Q: What does r²SCAN+D3(BJ)-ATM give for Sn at the Al position (site 4 of 5) in rhombohedral TiCuAl5 (No. 160) (1 of 20 replaced)?
A: The electronic DOS in a window of about ±0.4 eV centered on the Fermi energy is 0.552 states/eV per atom.

Q: What does r²SCAN+SOC give for the (010) surface of Y2NiGe6 (Amm2) (4.0 Å film) (remark: doubtful: it includes the strain energy of another functional's geometry)?
A: The surface energy per unit area is 1.04 J m-2.

Q: What does DFT-HSE06 give for the (100) surface of FeCo4Ni8 (C2/m) (11.7 Å film)?
A: The WF is 4.30 eV.

Q: What does DFT-PBEsol give for hexagonal BaZnSi (No. 194)?
A: The electronic DOS in a window of about ±0.2 eV centered on the Fermi energy is 0.349 states/eV per atom.

Task: estimate the r²SCAN+SOC result for the (10-10) surface of Na2ThF6 (P321) (15.6 Å film) (remark: doubtful: it includes the strain energy of another functional's geometry).
Answer: surface energy per unit area 0.32 J m-2

Task: estimate the DFT-r2SCAN result for B at the Ni position in rhombohedral Ba3NiO4 (No. 167) (1 of 4 replaced).
Answer: cell parameter a 7.794 Å, unit-cell edge length c 16.62 Å, mean dopant-site bond length (CN = 3) 1.395 Å and change in average atomic volume -1.169 %

Q: What does DFT-PBEsol give for neutral Al on the Zn site in orthorhombic ZnCrAlS4 (No. 74) (28-atom supercell) (remark: doubtful: the moment doesn't fit the electron count, so bands are partly filled on this k-mesh)?
A: The net magnetic moment of the simulation cell (spin only) is 11.18 μ_B and the maximum local spin moment is 2.621 μ_B.

Task: estimate the MS1 result for neutral O in an interstitial position in tetragonal Rh3Zn (No. 139) (32-atom supercell).
Answer: electronic DOS in a window of about ±0.4 eV centered on the Fermi energy 0.758 states/eV per atom

Q: What does CHGNet 0.3.0 (machine-learned potential) give for BaOsFeO6 (P312)?
A: The frequency of the lowest Γ-point optical mode (negative values denote imaginary frequencies) is 65.02 cm⁻¹.

Q: What does HISS give for hexagonal SrRh6SiAs3 (No. 187)?
A: The electronic DOS in a window of about ±0.4 eV centered on the Fermi energy is 0.316 states/eV per atom.

Q: What does HSE06+D3(BJ) give for monoclinic ordered In3Se3.5S0.5 (No. 12) (near pair) (remark: doubtful: it includes the strain energy of another functional's geometry)?
A: The E_int of the pair (< 0 for attraction) is 0.001 eV.

Task: estimate the DFT (LDA) result for P substituting for O in AsOF (P21/c) (12.5% P).
Answer: net magnetic moment of the simulation cell (spin only) 1 μ_B and maximum local spin moment 0.299 μ_B